Al(EtCp)Cl2 adsorbed on Al/Ni-terminated NiAl(110) by rev-vdW-DF2 => shortest interfacial Al–Ni bond, adsorbate Al to surface Ni 2.31 Å, shortest Al(adsorbate)–Al(surface) bond length 3.00 Å, shortest interfacial Cl–Al bond, adsorbate Cl to surface Al 2.49 Å, length of the longest C-C bond within the adsorbed species 1.53 Å, Al-C bond length of the adsorbed species 2.03 Å, longest Al-Cl bond length in the adsorbate 2.30 Å